DFT results

r2SCAN gives interstitially incorporated La in amorphous Ga2O3 (q = +3, midgap Fermi level, mean over the most stable site in each supercell) (remark: not checked against measurements; a learned potential made the glass) an insertion energy relative to bulk La of -7.41 eV and a solution energy relative to an isolated La atom of -11.34 eV.